Computed values

## amorphous indium-gallium oxide (1:5 In:Ga), O atom (bonded to 2 In and 1 Ga; 2.77 Å from the defect) at an O vacancy holding two H (charge 0; as two H on metals; the missing O was bonded to 1 In and 3 Ga; nearest metals Ga at 2.1 Å, Ga at 2.1 Å, In at 2.3 Å, Ga at 2.8 Å and In at 3.5 Å)
LAK on r2SCAN geometries results
remark: such values missed their lab check; a learned potential made the glass
quadrupole coupling C_Q of ¹⁷O: 4.45 MHz

## SiO2 in non-crystalline form, reaction Si-O + NH3 → Si-NH2 + H-O of one molecule with one Si-O bond, reaction product at one 1.63 Å bond chosen for a low-energy saddle point, where the attacked Si had 4 O neighbours and the leaving O had 2 Si, its other bond lying at 143° to this one
r2SCAN+rVV10 results
remark: a learned potential made the glass
Bader charge of the attacked Si: 3.23 e
Bader charge of the leaving O: -1.48 e
Bader charge of the molecule's N: -1.65 e
Bader charge of the transferred H: 0.64 e

## isolated neutral S–Rb atom pair, lowest-energy state found, with respect to the isolated atoms
scalar-relativistic Hartree-Fock results
remark: not checked against measurements
interaction energy (0.2 Å apart): 10966.2 eV
interaction energy (0.25 Å apart): 6729.6 eV
interaction energy (0.3 Å apart): 4383.5 eV
interaction energy (0.35 Å apart): 3019.9 eV
interaction energy (0.4 Å apart): 2181.7 eV
interaction energy (0.45 Å apart): 1613.6 eV

## C2H4 adsorbed at the a-Si3N4 surface with 4.3 nm⁻² NH2 and 4.3 nm⁻² NH, molecular adsorption, coverage 0.86 nm⁻²
HSE06-D3//r2SCAN+rVV10 results
remark: not checked against measurements; one small patch, and a learned potential made the glass; the surface is metastable, as it has a lower form; at best metastable, as a reacted form is lower in r2SCAN+rVV10
adsorption energy (negative if bound): -0.38 eV

## a-InGaZnO4 at a low density of 5.53 g/cm³, O atom (bonded to 1 Ga and 2 Zn; 3.05 Å from the defect) at interstitial H (charge +1; as a hydroxyl; nearest metals Ga at 2.4 Å, In at 2.7 Å, Ga at 2.8 Å, Zn at 2.9 Å and In at 3.5 Å)
HSE06 on r2SCAN geometries results
remark: such values missed their lab check; a learned potential made the glass
quadrupole coupling C_Q of ¹⁷O: 5.81 MHz

## missing O atom near the interface of amorphous SiO2 with amorphous InGaZnO4, 1.3 Å into the amorphous SiO2 from interface 2, total charge +1, reaction: among the atoms of Si-H-Si, a step that breaks In-O, Zn-O, Zn-O, O-Si and Si-H and forms In-O, Zn-O, Si-Si and O-H
r2SCAN + transition-state theory with a kT/h prefactor results
remark: one path at one site in one model; a more direct path may be much lower; the products have a lower arrangement; not checked against measurements
log10 of the zero-point-corrected reverse rate per second (at 125 °C): -6.2
log10 of the zero-point-corrected reverse rate per second (at 400 °C): 1.8

## zirconium nitride (space group Fm-3m), freestanding 0.78-nm-diameter nanowire oriented along the [100] direction, 18 atoms/cell, cell formula Zr9N9, 300 K, I ∥ wire axis
PBEsol on rescaled r2SCAN geometries results
remark: not checked against measurements
ballistic conductance (Fermi level shifted by -0.2 eV): 5.17 G₀
ballistic conductance (Fermi level shifted by -0.1 eV): 6.66 G₀
ballistic conductance (Fermi level shifted by +0.1 eV): 6.10 G₀
ballistic conductance (Fermi level shifted by +0.2 eV): 8.15 G₀

## NH3 adsorbed on Si(111), with one OH on each top Si atom, coverage 0.87 per nm², intact
r2SCAN+rVV10 results
remark: not checked against measurements; an idealized termination
adsorption energy (negative if bound): -0.74 eV

## bare rutile SnO2(110), ordered monolayer of the thiol C8H18S (R-SH → RS* + H*, R = octyl, H* on a surface anion), 3.11 molecules per nm², 2 per cell
rev-vdW-DF2 results
remark: this kind of calculation missed its lab check; sensitive to the slab's thickness
monolayer thickness (from the uncoated surface's top atom to the molecules', not counting H): 6.7 Å

## adlayer of vtms on Cu(111), 1.41 nm² cell, vtms: vinyltrimethylsilane, SiC5H12
optB88-vdW//rev-vdW-DF2 results
remark: not checked against measurements
mean adsorption energy per adsorbate (negative if bound) (0.7 per nm²): -0.70 eV
mean adsorption energy per adsorbate (negative if bound) (1.4 per nm²): -0.73 eV
mean adsorption energy per adsorbate (negative if bound) (2.1 per nm²): -0.76 eV

## *MoO2Cl2 + *Si → *MoO2Cl + *SiCl on Mo(111)
rev-vdW-DF2 results
Mo-Cl distance in the transition state (breaking bond): 3.12 Å
Cl-Si distance in the transition state (forming bond): 2.69 Å
magnitude of the transition state's imaginary frequency (rigid slab): 68 cm-1
net Bader charge on the adsorbate in the transition state: -2.31 e
zero-point correction to the forward barrier: -0.01 eV

## substitutional Ag impurity at a lattice site 2.3 Å beneath the (111) surface of Pt
rev-vdW-DF2 results
height of Ag above the clean surface's top atoms: -2.26 Å
displacement of Ag from the lattice site: 0.04 Å
distance from Ag to the nearest Pt: 2.79 Å
Bader charge of Ag: 0.28 e
largest displacement of a host atom: 0.04 Å